Computed values

Within PBEsol, MnSn6 (Cmcm, #63) (at 4 GPa) is found to have a density of states within about 0.4 eV of the Fermi level of 0.606 states/eV per atom, a spin polarisation near the Fermi level of -15.23 % and a largest spin moment on one atom of 2.986 μB.
BeCaO2 (I-42d, #122) was studied in PBEsol, where its shear modulus (Hill average) equals 51.99 GPa, its Young's modulus (Hill average) equals 137.9 GPa, its elastic constant C11 equals 305.7 GPa, its elastic constant C12 equals 97.20 GPa and its elastic constant C13 equals 99.74 GPa.